DFT results

Calculations on the gas-phase reaction Mn(CF3)(CO)5 → Mn(CF3)(CO)4 + CO with ωB97M-V//PBE0-D3(BJ) (remark: this method missed its lab check) yield a Δ_rG (500 K, 1 bar) of 56 kJ mol⁻¹ and a Δ_rG (700 K, 1 bar) of 23 kJ mol⁻¹.